NaP2SbS6 (P21, monoclinic), germanium substitutional on phosphorus (Ge_P) (site 1 of 2), 1-in-8 replacement
functional: HSE06
computed largest eigenvalue gap in the neighborhood of the Fermi level: 2.062 eV
computed energy gap between occupied and unoccupied states: 0.858 eV
net spin magnetization integrated over the cell: 1 μB
largest single-site spin moment (m_max): 0.138 μB

SnCo2Zr2 (Cmmm, orthorhombic), (100) surface plane, slab thickness = 7.7 Å
functional: r2SCAN
surface energy: 1.9 J/m²

Sn2SrTe3 (Pmc21, orthorhombic), (110) surface plane, slab thickness = 8.0 Å
functional: PBEsol
E_vac − E_VBM: 4.4 eV

KICl2 (potassium iododichloride) (C2/c, monoclinic)
functional: HSE06
lattice constant a: 14.91 Å
cell parameter along the b axis: 4.986 Å
c-axis length: 9.055 Å
density: 2.460 g cm⁻³
⟨d_NN⟩: 2.709 Å
β (conventional cell): 108.2 °

Mo4W4Nb3 (C2/m, monoclinic), (100) surface plane, slab thickness = 14.3 Å
functional: HSE06
work function φ: 4.4 eV

CsSnBi (P63mc), (11-20) surface, 9.2 Å film
functional: PBEsol
surface energy: 0.4 J/m²

Rh8MoTa (Cmmm, orthorhombic)
functional: vdW-DF-cx
E_form: -0.1 eV atom⁻¹

Ca2Pd2Bi (C2/c), (100) surface, 9.7 Å film
functional: PBEsol
EA: 2.8 eV

Ca2Y4Ag3 (Amm2)
functional: LDA
DOS near E_F (about ±0.4 eV): 1.008 states/eV per atom

VTi3Si2Ge2 (Pmmm, orthorhombic), neutral vanadium-on-titanium antisite defect (site 2 of 3), periodic cell with 32 atoms
functional: HSE06
DOS near E_F (about ±0.4 eV): 0.419 states/eV per atom

PoHgSe2 (C2/m), sheet, 1 layer
functional: rVV10
cleavage energy: 0.6 J/m²

Hg2Zn2OF6 (Fd-3m), neutral Zn vacancy, 44-atom cell, from the pure elements
functional: SevenNet-0 (machine-learned potential)
ΔE_f: 5.5 eV

Sc4CS3 (I4/mmm, tetragonal), selenium substitutional on sulfur (Se_S) (site 2 of 2), 1-in-12 replacement
functional: r2SCAN
DOS near E_F (about ±0.4 eV): 0.351 states/eV per atom

Sc2Pd4Zn3 (C2/m)
functional: PET-OMat-S (machine-learned potential)
volume: 16 Å^3/atom

Cu3Ag7 (P4/mmm, tetragonal)
functional: EAM (force field)
bulk modulus B: 113 GPa

NpSi2 (neptunium disilicide) (C2/c, monoclinic), tantalum substitutional on neptunium (Ta_Np), 1-in-8 replacement
functional: HSE06
DOS near E_F (about ±0.4 eV): 0.397 states/eV per atom
spin polarization near E_F: -3.01 %
net spin magnetization integrated over the cell: 4.184 μB
largest single-site spin moment (m_max): 3.550 μB

Ru2CoCu2Al5 (P4mm), Ni substituting for Co, 1 in 4
functional: r2SCAN
lattice constant a: 2.973 Å
c-axis length: 14.51 Å
doped-site bond distance d_avg, averaged over the 14 nearest neighbours: 2.699 Å
atomic volume change ΔΩ/Ω_0: 0.221 %

CuAsO4 (I41md, tetragonal), (100) surface plane, slab thickness = 9.5 Å
functional: r2SCAN
E_vac − E_VBM: 7.6 eV

Sc2MgGe2 (P4/mbm, tetragonal), neutral magnesium vacancy (V_Mg), 30-atom host supercell, chemical potentials taken from the elemental phases
functional: PET-MAD-S 1.6 (machine-learned potential)
ΔE_f: 1.5 eV

Zn4MgO5 (R3m, rhombohedral)
functional: MACE-MPA-0 (machine-learned potential)
shear modulus (VRH average): 43.23 GPa
VRH-averaged elastic modulus E: 116.5 GPa
elastic constant C11: 202.6 GPa
elastic constant C12: 97.63 GPa
elastic constant C13: 81.87 GPa
elastic constant C33: 214.8 GPa

MgIrCoAl (F-43m), (110) surface, 4.2 Å film
functional: PBEsol
surface energy: 1.8 J/m²

Rh2UGe2 (P4/nmm, tetragonal), (100) surface plane, slab thickness = 6.2 Å
functional: r2SCAN+SOC
remark: not the ground state
work function φ: 4.1 eV

Zn9CaSr2 (C2/m, monoclinic)
functional: PBEsol
remark: doubtful: it relaxed to a cell whose proportions differ from the given one's by over 8%
lowest Γ-point phonon frequency excluding acoustic modes (imaginary reported as negative): 66.70 cm-1

Al2Ga2PAs3 (Pmm2, orthorhombic), neutral arsenic vacancy (V_As) (site 2 of 2), 32-atom host supercell, chemical potentials taken from the elemental phases
functional: SevenNet-0 (machine-learned potential)
ΔE_f: 3.0 eV

Bi2Se3O10 (C2/c, monoclinic), nickel substitutional on selenium (Ni_Se) (3-fold site), 1-in-6 replacement
functional: PBEsol
substitutional energy: 3.3 eV

CrInS3 (Cmc21, orthorhombic), freestanding sheet, 1L
functional: rVV10
E_vac − E_VBM: 6.2 eV

AgPt2Se4 (P2/m, monoclinic), phosphorus substitutional on selenium (P_Se) (next to 1 Ag and 3 Pt), 1-in-16 replacement
functional: HSE06
remark: doubtful: it includes the strain energy of another functional's geometry
substitutional energy: 0.8 eV

Ni6CoFe3 (P21/m, monoclinic), (010) surface plane, slab thickness = 6.0 Å
functional: r2SCAN
surface energy: 2.2 J/m²

AuAgLa2Si2 (C2/m, monoclinic)
functional: PET-OMAD-S (machine-learned potential)
shear modulus (VRH average): 37.61 GPa
VRH-averaged elastic modulus E: 98.22 GPa
maximum zone-centre phonon frequency ω_max of the modelled cell: 285.7 cm-1
Hill-averaged Poisson ratio: 0.306
longitudinal wave velocity of the polycrystalline aggregate: 4.127 km/s
isotropic aggregate V_S: 2.184 km/s

CoSn2 (cobalt distannide) (I4/mcm, tetragonal), (101) surface plane, slab thickness = 8.2 Å
functional: r2SCAN+rVV10
DOS near E_F (about ±0.2 eV): 0.637 states/eV per atom

B3NPAs (Cm, monoclinic), (010) surface plane, slab thickness = 7.4 Å
functional: PBEsol
E_vac − E_VBM: 5.5 eV

AlCu5AgPt (R3m, rhombohedral)
functional: r2SCAN
lattice constant a: 4.175 Å
c-axis length: 20.74 Å
density: 10.31 g cm⁻³
⟨d_NN⟩: 2.510 Å
minimum atomic pair distance r_min: 2.464 Å